{"formula": "Ca2ZnNAs", "sg": "P4/mmm", "case": "Sn_{As} center, 1 in 6", "xc": "r²SCAN", "density of states within about 0.4 eV of the Fermi energy [states/eV per atom]": 0.121}
{"formula": "perovskite InCrO3", "case": "(001) surface plane, 7.7 Å film", "xc": "r2SCAN+rVV10", "remark": "not the ground state", "surface formation energy [J m⁻²]": 2.0}
{"formula": "La6SiP2Se3", "sg": "C2/m", "case": "Si_{Se}× center (site 1 of 2), 36-atom cell", "xc": "GGA-PBEsol", "density of states within about 0.4 eV of the Fermi energy [states/eV per atom]": 0.347}
{"formula": "V2CrCo", "sg": "P4/mmm", "case": "Va_{Cr}× center, 32-atom cell, from the pure elements", "xc": "BEEF-vdW", "remark": "doubtful: it includes the strain energy of another functional's geometry", "formation energy [eV]": 2.2}
{"formula": "SrRu2GeAs", "sg": "I4mm", "xc": "PET-OMAD-S (machine-learned potential)", "formation energy [eV per atom]": -0.6}
{"formula": "MgIn5Se8", "sg": "I-4m2", "case": "C_{i}× center, 28-atom cell, from the pure elements", "xc": "DFT-LDA", "remark": "doubtful: it includes the strain energy of another functional's geometry", "formation energy [eV]": 4.0}
{"formula": "Sc5Al3", "sg": "P4/mmm", "case": "(110) surface plane, 6.6 Å film", "xc": "r²SCAN", "E_vac − E_F [eV]": 3.4}
{"formula": "silver tetrabromomercurate", "sg": "I-42m", "case": "Vac_{Ag}× center, 35-atom cell, from the pure elements", "xc": "r2SCAN+D4", "remark": "doubtful: it includes the strain energy of another functional's geometry", "formation energy [eV]": 1.2}
{"formula": "NiNbO4", "sg": "I4_1md", "case": "Vac_{O}× center (next to 1 Nb and 2 Ni), 36-atom cell, from the pure elements", "xc": "HSE", "remark": "doubtful: it includes the strain energy of another functional's geometry", "formation energy [eV]": 0.2}
{"formula": "Zr4Ru", "sg": "I4/m", "xc": "r2SCAN+rVV10", "density of states within about 0.4 eV of the Fermi energy [states/eV per atom]": 1.016}
{"formula": "FePt4Pd", "sg": "P4/mmm", "case": "(110) surface plane, 7.7 Å film", "xc": "vdW-DF2", "density of states within about 0.2 eV of the Fermi energy [states/eV per atom]": 1.232, "spin polarization near E_F [%]": -4.66, "max. atomic spin moment m_s [μB]": 3.229}
{"formula": "Bi3PS3", "sg": "P21/m", "case": "(010) surface, 10.2 Å film", "xc": "HSE", "E_vac − E_VBM [eV]": 5.0}
{"formula": "Ti3Nb2C4", "sg": "C2/m", "case": "(001) surface plane, 19.6 Å film", "xc": "N12", "remark": "doubtful: it includes the strain energy of another functional's geometry", "surface formation energy [J m⁻²]": 2.6}
{"formula": "Ag3SeF2", "sg": "Immm", "case": "(010) surface plane, 10.3 Å film", "xc": "HSE", "E_vac − E_F [eV]": 5.5}
{"formula": "LiTiP2O7", "sg": "P21", "case": "Si substituting for P (site 2 of 2), 1 in 8", "xc": "vdW-DF-C09", "total spin magnetic moment of the cell [μB]": 3, "max. atomic spin moment m_s [μB]": 0.777}
{"formula": "CoCrP2", "sg": "P2_1/m", "case": "(001) surface plane, 5.8 Å film", "xc": "HSE", "net magnetization [μB/atom]": 0.8}
{"formula": "Co4SnSb12", "sg": "Im-3", "case": "Fe substituting for Co, 1 in 8", "xc": "r2SCAN+rVV10", "remark": "doubtful: the cells may differ in a second way, such as a distortion that only some of them made, so their differences needn't come from the stated change", "density of states within about 0.4 eV of the Fermi energy [states/eV per atom]": 0.311}
{"formula": "MgCdZnTe3", "sg": "Imm2", "case": "(010) surface plane, 8.9 Å film", "xc": "HSEsol+SOC", "electron affinity χ [eV]": 3.4}
{"formula": "infinite-layer CaCuO2", "xc": "AM05", "density of states within about 0.4 eV of the Fermi energy [states/eV per atom]": 0.210}
{"formula": "NaCa3Bi2H", "sg": "Immm", "xc": "r²SCAN", "formation energy [eV per atom]": -0.9}
{"formula": "Y3CuGa2Al3", "sg": "P-62m", "case": "(10-10) surface plane, 12.0 Å film", "xc": "r²SCAN", "avg. NN distance r_NN [angstrom]": 2.738, "geometric slab thickness excluding atomic radii [angstrom]": 10.81, "shortest interatomic distance d_min [angstrom]": 2.647}
{"formula": "Pt5Te", "sg": "C2/m", "xc": "r²SCAN", "formation energy [eV per atom]": 0.1}
{"formula": "MgY2Te4", "sg": "C2/m", "case": "(110) surface, 12.2 Å film", "xc": "optB86b-vdW", "remark": "doubtful: it includes the strain energy of another functional's geometry", "surface formation energy [J m⁻²]": 0.7}
{"formula": "ordered Mg0.4Zn0.6Te", "sg": "I-4m2", "case": "(100) surface plane, 8.8 Å film", "xc": "r²SCAN", "E_vac − E_VBM [eV]": 5.7}